Calculated properties

1. rock-salt zirconium monocarbide(110), 11.6 Å film: PW91 DOS near E_F (about ±0.2 eV) 0.353 states/eV per atom
2. tantalum vanadium nitride (TaVN2) [P-6, #174]: LDA DOS near E_F (about ±0.4 eV) 0.225 states/eV per atom
3. lithium beryllium arsenide (LiBeAs) [P4/nmm, #129], (100) facet, 9.4 Å film: PBE electron affinity (EA) 3.15 eV
4. intermetallic DyLaCdZn(110) [F-43m, #216], 5.2 Å film: SevenNet-l3i5 (machine-learned potential) specific surface energy 0.43 J/m2
5. intermetallic Sc2Ni2Sn(100) [P4/mbm, #127], 7.0 Å film: PET-MAD-S 1.6 (machine-learned potential) specific surface energy 1.62 J/m2
6. cobalt iron silicide (Co2FeSi) [Fm-3m, #225]: PBEsol lattice parameter a 5.548 Å [experiment: a = 5.64 Å (bulk)]
7. HfNb2Zr2N5 [Cm]: SevenNet-0 (machine-learned potential) G_VRH 88.48 GPa, E_Hill 240.8 GPa, maximum zone-centre phonon frequency ω_max of the modelled cell 553.0 cm-1, Voigt-Reuss-Hill Poisson ratio ν_VRH 0.361, longitudinal sound speed in the polycrystalline material 6.836 km/s, aggregate shear-wave velocity V_S 3.188 km/s
8. yttrium copper telluride (YCu3Te3) [R-3, #148], Va_Y^{×} center, 28-atom cell, from the pure elements: PBEsol formation energy E_f 3.48 eV
9. BeBr2 [Ibam], neutral Br vacancy, 30-atom cell: r²SCAN+D3(BJ) mean outward displacement of first-shell atoms from the defect site 0.007 Å, maximum atomic displacement in the host lattice 0.344 Å
10. ditantalum silicide [I4/mcm, #140], Ge_Si center, 1 in 8: LDA DOS near E_F (about ±0.4 eV) 0.592 states/eV per atom
11. ordered NbAs0.5P0.5 [Imm2, #44]: r²SCAN lattice parameter a 3.378 Å, lattice parameter b 3.419 Å, cell parameter along the c axis 11.62 Å
12. manganese nickel arsenide (MnNiAs) [F-43m, #216], (110) facet, 6.0 Å film: LDA (remark: doubtful: it includes the strain energy of another functional's geometry) specific surface energy 1.84 J/m2
13. LiNaH4N2 [Fdd2, #43]: PET-OMAD-S (machine-learned potential) bulk modulus K 21 GPa
14. Bi5SbTe5Se [P3m1, #156]: PBE+D4 energy relative to the composition-weighted average of Bi6Te5Se and Sb6Te5Se in their P3m1 forms 6.470 meV per atom
15. Zr2InC MAX phase [P63/mmc], (10-10) surface, 8.7 Å film: r²SCAN DOS near E_F (about ±0.2 eV) 0.616 states/eV per atom
16. SnGe2Si3N8 [Pm, #6], Va_N^{×} center (site 8 of 8), 28-atom cell, from the pure elements: PET-OMat-S+D3(BJ) (machine-learned potential) formation energy E_f 3.63 eV